DFT results

With LAK on r²SCAN geometries, we obtain for cerium-doped In2O3 (Ia-3) containing 9.5×10²⁰ cm⁻³ of substitutional Ce_In (3.12% of that sublattice) (periodically repeated neutral dopants, site with 6 O neighbors and point symmetry 2, r2SCAN lattice constants of the pristine host, no SOC) (remark: not checked against measurements; another form is close in energy, and other methods may prefer it; dopant states pin the Fermi level, so the carrier count is an estimate) an rms electron–defect scattering matrix element of the dopant multiplied by supercell volume Ω, for q = 0.62 Å⁻¹ at 1.21 eV from the conduction band edge of 51 eV Å³.

Calculations on an O atom (bonded to 1 Ga and 3 Zn; 3.62 Å from the defect) at interstitial H (charge -1; as a hydroxyl; nearest metals Ga at 2.4 Å, Ga at 2.4 Å, Zn at 2.6 Å, Ga at 3.2 Å and Ga at 3.3 Å) in a-InGaZnO4 obtained at a quenching rate of 3 K ps⁻¹ with r2SCAN meta-GGA (remark: such values missed their lab check; a learned potential made the glass; it may ionize in a larger cell; metals trap two of the electrons, and in HSE06 such forms are almost never as stable as charge +1) yield a ¹⁷O quadrupolar coupling constant C_Q of -2.91 MHz and an EFG asymmetry parameter η of 0.44.

With HSE06 hybrid DFT, we obtain for Ru on Al's site in α-Al2O3 (space group R-3c) (charge +1, spin 1, about C1 symmetry) a combined contribution of all aluminum atoms to the net spin magnetisation of 0.03 electrons, a combined contribution of all oxygen atoms to the net spin magnetisation of 0.41 electrons and a combined contribution of all ruthenium atoms to the net spin magnetisation of 1.56 electrons.

With transition-state theory with Eckart tunneling on PW6B95-D3(BJ)//ωB97X-D3(BJ), we obtain for the gas-phase protolysis WH(O)2Cl + H2 → WH2(O)2 + HCl (remark: the same calculation in ωB97M-V missed its lab check on rates) a log10(k_∞/cm³ molecule⁻¹ s⁻¹) at 100 °C of -31.4, a log10(k_∞/cm³ molecule⁻¹ s⁻¹) at 200 °C of -27.4, a log10(k_∞/cm³ molecule⁻¹ s⁻¹) at 300 °C of -24.7 and a log10(k_∞/cm³ molecule⁻¹ s⁻¹) at 400 °C of -22.8.

With r²SCAN+rVV10, we obtain for one Ar atom in amorphous Hf2Si2O5N2 (at one cell's lowest site, centred 2.68 Å from the nearest atom of the undisturbed glass, closest contact Ar to O 2.84 Å) (remark: not checked against measurements; a learned potential made the glass) an energy of solution from the gas phase (negative if energetically favourable) of 0.06 eV and a solution-energy zero-point correction ΔE_ZPE of 0.02 eV.

Calculations on a shorted capacitor of polar (Pca21) ZrO2 (001) between Ti-ended TiN(111) electrodes (8 cation planes thick, rock-salt TiN strained to fit the film, abrupt single-domain model, polarization counted from cubic fluorite, with 1/2 O added for each outermost cation at its top interface, at the top electrode) with r²SCAN+rVV10 (remark: this method missed its lab check; a band edge is near the Fermi level in r2SCAN+rVV10, so carriers may spill into the film; electrons in the film probably pin an interface's barrier; includes any change in the interface's bonding) yield a Φ_n(P away from electrode) − Φ_n(P toward electrode) of 0.19 eV.

With HSE06 hybrid DFT, we obtain for the nitrogen-yttrium pair (N(i)–Y(Al)) in aluminium nitride (AlN) (charge +2, spin 1/2, about C1 symmetry, nucleus: N with 4 Al at 1.82 to 1.91 Å, 3.33 Å from the atom with the most spin) a PAW-sphere p spin population of the atom of 0.020 electrons.

With r2SCAN meta-GGA, we obtain for complex of one Si atom on an Ti site and one Ti vacancy in titanium monosilicide (TiSi) (space group Pnma) (remark: this method missed its lab check on diffusion in compounds; its lowest form is 2 × Ti vacancy plus Si interstitial; a lower path may exist; uses lower magnetic states in which it wasn't relaxed) an E_m (∥ a) from the lowest metastable minimum on the path of 3.32 eV.

Calculations on an N dangling bond backed by two Si and one Ga, with the N replaced by O, near the Si3N4/polar Al0.25Ga0.75N interfaces (1.4 Å into amorphous Si3N4 from interface 1 (metal-polar Al0.25Ga0.75N(0001)/Si3N4)) with HSE06 hybrid DFT (remark: one site in one model; the defect moves or rebonds away from this site) yield a net spin magnetic moment in charge state 0 of 0.00 Bohr magnetons, a shortest bond length of the O atom, to Si, charge state 0 of 1.629 Å and a Q(O) from IAO analysis, charge state 0 of -0.87 e.

With r²SCAN+rVV10, we obtain for hexafluoroacetylacetone (enol) adsorbed on a free monolayer of h-BN (molecularly adsorbed at 0.74 per nm²) an E_def(surface) of 0.01 eV, an adsorbate preparation energy of 0.03 eV, an adsorbate-slab interaction energy, excluding deformation energies of -0.64 eV and a dispersion component of the adsorption energy from the nonlocal correlation functional of -0.41 eV.

Calculations on a surface Hf atom (bonded to 6 O, and to N of the adsorbate; 0.8 Å below the adsorbate-free surface's top heavy atom; one of 2 alike) beside intact adsorbed ZrCp(NMe2)3 on clean m-HfO2(-111) (θ = 0.76 nm⁻²) with r²SCAN ΔSCF on r²SCAN+rVV10 geometries (remark: its lab check passed, but had no case like this; its calibration, in a metal, may not carry over; less sure for a transition metal in a compound) yield a Hf 4f7/2 binding energy (referenced to the vacuum level of the adsorbate-free surface, calibrated to one measured line) of 21.34 eV.

With r2SCAN meta-GGA, we obtain for an O atom (bonded to 3 Ga; 3.56 Å from the defect) at an O vacancy holding two H (charge +2; as one H on metal and a hydroxyl; the missing O was bonded to 3 Ga; nearest metals Ga at 1.9 Å, Ga at 1.9 Å, Ga at 3.1 Å, Ga at 3.8 Å and Ga at 3.9 Å) in amorphous In-Ga-O with In:Ga = 1:5 (remark: such values missed their lab check; a learned potential made the glass) a ¹⁷O quadrupolar coupling constant C_Q of 6.25 MHz and an EFG asymmetry parameter η of 0.29.

With transition-state theory on rev-vdW-DF2//r²SCAN+rVV10, we obtain for the reaction SiF4(g) → SiF3* + F* (dissociative adsorption; SiF3 goes to the Si rest atom and F to the Si adatom) at an adatom and the nearest rest atom (bare Si and bare Si) on clean Si(111) 2×2 adatom structure (1.54 nm² surface cell) (remark: r2SCAN+rVV10 missed its lab check on barriers) a log10 of the barrier-crossing rate in s⁻¹ per vacant site from the gas phase at 400 °C and 1 Torr of 2.3, a log10 of the barrier-crossing rate in s⁻¹ per vacant site from the gas phase at 600 °C and 1 Torr of 2.3, a log10 of the barrier-crossing rate in s⁻¹ per vacant site from the gas phase at 800 °C and 1 Torr of 2.3, a log10 of the barrier-crossing rate in s⁻¹ per vacant site from the gas phase at 1000 °C and 1 Torr of 2.4, a log10 of the rate constant (s⁻¹) for reaction from the adsorbed state at 400 °C of 10.4 and a log10 of the rate constant (s⁻¹) for reaction from the adsorbed state at 600 °C of 10.7.

With optB86b-vdW, we obtain for a WSe2/MoSe2/WSe2 sandwich structure in the AbA/BcB/CaC configuration (bottom/middle/top) (stacking sequence read from the bottom up, capital letters denote anions, lattice-matched by strain) (remark: not checked against measurements; sensitive to the choice of valence shells) an interlayer binding energy per unit area per interface of 24.90 meV Å⁻².

With r²SCAN ΔSCF, we obtain for an In atom (neighbours O at 2.16, 2.20, 2.21, 2.22 and 2.49 Å; H at 1.81 Å; nearest metal Ga at 3.02 Å; 1.81 Å from the defect) at an O vacancy with one H 2.1 Å away (charge -1; as H on metal; the missing O was bonded to 1 In and 2 Ga; the metals nearest to the vacant site are Ga at 1.6 Å, Ga at 1.6 Å, In at 2.3 Å, Ga at 3.5 Å and Ga at 3.8 Å) in amorphous oxide with a metal composition of In:Ga:Zn = 2:3:1 (remark: not checked against measurements; a learned potential made the glass; metals trap two of the electrons, and in HSE06 such forms are almost never as stable as charge +1; without the cell's charged background, about 0.2 eV higher per unit of positive charge) an In 3d chemical shift in binding energy, referenced to the average of all In sites in the defect-free film of 0.13 eV.

With r2SCAN meta-GGA, we obtain for substitutional Cu on the Si sublattice at the Σ9 (221)[1-10] symmetric tilt boundary of CaF2-type CoSi2 (1 solute atom per 1.27 nm²) (remark: not checked against measurements) a Rice-Wang change in work of separation per solute atom, solute at its most stable site on either fracture surface (negative if embrittling) of -0.08 eV, a solute-induced change in work of separation, with the solute at its most stable site on either fracture surface of -0.01 J/m² and a FS segregation energy of the solute from a substitutional site in bulk CoSi2, minimum-energy site on either fracture surface (negative = bound) of -0.69 eV.